First-principles data

r2SCAN gives monoclinic Ag2PdPt3S8 (space group No. 10) an elastic stiffness constant C46 of -8.2 GPa.
r2SCAN predicts that tetragonal TaIr4Al5 (space group No. 123) has an elastic stiffness constant C11 of 423 GPa, an elastic stiffness constant C12 of 126 GPa, an elastic stiffness constant C13 of 154 GPa, an elastic stiffness constant C33 of 325 GPa, an elastic stiffness constant C44 of 146 GPa and an elastic stiffness constant C66 of 114 GPa.
r2SCAN gives monoclinic La3ZnSn3 (space group No. 12) an elastic stiffness constant C11 of 107 GPa, an elastic stiffness constant C12 of 37.4 GPa, an elastic stiffness constant C13 of 21.9 GPa, an elastic stiffness constant C22 of 90.6 GPa, an elastic stiffness constant C23 of 51.7 GPa and an elastic stiffness constant C33 of 109 GPa.
r2SCAN+rVV10 gives monoclinic CuMnP2S6 (space group No. 5) an elastic stiffness constant C11 of 99.2 GPa, an elastic stiffness constant C12 of 32.4 GPa, an elastic stiffness constant C13 of 5.7 GPa, an elastic stiffness constant C22 of 129 GPa, an elastic stiffness constant C23 of 8.4 GPa and an elastic stiffness constant C33 of 34.6 GPa.
r2SCAN predicts that tetragonal TaRhPtCu (space group No. 119) has an elastic stiffness constant C11 of 323 GPa, an elastic stiffness constant C12 of 213 GPa, an elastic stiffness constant C13 of 218 GPa, an elastic stiffness constant C33 of 369 GPa, an elastic stiffness constant C44 of 130 GPa and an elastic stiffness constant C66 of 170 GPa.
r2SCAN predicts that CaMg3Rh (space group P21/m) (remark: elastically unstable) has an elastic stiffness constant C11 of 73.8 GPa, an elastic stiffness constant C12 of 19.1 GPa, an elastic stiffness constant C13 of 30.9 GPa, an elastic stiffness constant C22 of 74.6 GPa, an elastic stiffness constant C23 of 23.7 GPa and an elastic stiffness constant C33 of 79.8 GPa.
r2SCAN predicts that monoclinic Sc4BiSb2Se (space group No. 10) has an elastic stiffness constant C11 of 125 GPa, an elastic stiffness constant C12 of 38.3 GPa, an elastic stiffness constant C13 of 49.7 GPa, an elastic stiffness constant C22 of 124 GPa, an elastic stiffness constant C23 of 50.1 GPa and an elastic stiffness constant C33 of 114 GPa.
r2SCAN+rVV10 predicts that monoclinic La4IrSeS2 (space group No. 10) has an elastic stiffness constant C11 of 102 GPa, an elastic stiffness constant C12 of 50.9 GPa, an elastic stiffness constant C13 of 51.7 GPa, an elastic stiffness constant C22 of 135 GPa, an elastic stiffness constant C23 of 61.4 GPa and an elastic stiffness constant C33 of 112 GPa.
r2SCAN predicts that tetragonal Zr2MnPt (space group No. 123) has an elastic stiffness constant C11 of 170 GPa, an elastic stiffness constant C12 of 92.7 GPa, an elastic stiffness constant C13 of 98.4 GPa, an elastic stiffness constant C33 of 165 GPa, an elastic stiffness constant C44 of 52.2 GPa and an elastic stiffness constant C66 of 43.3 GPa.
r2SCAN predicts that Zr6NiAs2 (space group P-62m) has an elastic stiffness constant C11 of 222 GPa, an elastic stiffness constant C12 of 85.5 GPa, an elastic stiffness constant C13 of 89.6 GPa, an elastic stiffness constant C33 of 197 GPa and an elastic stiffness constant C44 of 83.4 GPa.
r2SCAN predicts that Sc4PSe3 (space group Cmmm) has an elastic stiffness constant C11 of 157 GPa, an elastic stiffness constant C12 of 33.7 GPa, an elastic stiffness constant C13 of 76.2 GPa, an elastic stiffness constant C22 of 194 GPa, an elastic stiffness constant C23 of 34.3 GPa and an elastic stiffness constant C33 of 159 GPa.
r2SCAN gives monoclinic La3Zn4Si2 (space group No. 12) an elastic stiffness constant C46 of -1.5 GPa.